Computed values

Formula & Symmetry & Functional & R(450 nm) [%] & R(550 nm) [%] & R(633 nm) [%] & R(650 nm) [%] \\
\hline
RuLaCa$_2$C$_4$ & No. 12 & r2SCAN & 41 & 40 & 36 & 35 \\
IrTaTi$_2$ & No. 131 & r2SCAN & 59 & 65 & 64 & 63 \\
PdRuNb & No. 63 & r2SCAN & 62 & 62 & 60 & 60 \\
YAu2ZnGa2 & P-3m1 & r2SCAN & 46 & 53 & 59 & 61 \\
Rh$_3$PaH & No. 221 & r2SCAN & 47 & 45 & 39 & 40 \\
Sn$_3$Pd$_4$YLa$_2$ & No. 115 & r2SCAN & 38 & 45 & 50 & 52 \\
LaPdZnSi2 & I-4m2 & r2SCAN & 50 & 46 & 48 & 49 \\
IrSrGeSi$_2$ & No. 107 & r2SCAN & 42 & 53 & 60 & 61 \\
MgZn3Al2 & C2/c & r2SCAN & 86 & 79 & 81 & 81 \\
Au$_4$AgCa$_2$Si$_3$ & No. 115 & r2SCAN & 54 & 56 & 57 & 57 \\
Au$_2$BaSi & No. 122 & r2SCAN & 40 & 42 & 48 & 50 \\
Cu3RuS4 & I-42m & r2SCAN & 50 & 62 & 66 & 66 \\
Sr2Ag3GaGe4 & P-4m2 & r2SCAN & 49 & 51 & 50 & 50 \\
Ni$_4$Fe$_5$ & No. 139 & r2SCAN & 60 & 65 & 64 & 64 \\
La$_4$SiTe$_2$Se & No. 10 & r2SCAN+rVV10 & 28 & 26 & 26 & 26 \\
Sn$_2$CaGe & No. 123 & r2SCAN & 81 & 82 & 81 & 82 \\
In$_6$LaBa$_5$ & No. 71 & r2SCAN & 55 & 59 & 59 & 60 \\
In$_5$AuRh$_6$ & No. 65 & r2SCAN & 48 & 54 & 55 & 55 \\
ZnAg$_2$Sc$_3$ & No. 164 & r2SCAN & 40 & 37 & 44 & 45 \\
MnCrMoTi & No. 216 & r2SCAN & 64 & 61 & 59 & 59 \\
Ni$_2$Ce$_3$B$_2$N$_3$ & No. 139 & r2SCAN & 38 & 41 & 39 & 40 \\
Hf6NiP2 & P-62m & r2SCAN & 48 & 50 & 58 & 58 \\
Ca2Ni3RhSi4 & P-4m2 & r2SCAN & 44 & 56 & 59 & 61 \\
NaSiP & No. 63 & r2SCAN & 29 & 25 & 24 & 23 \\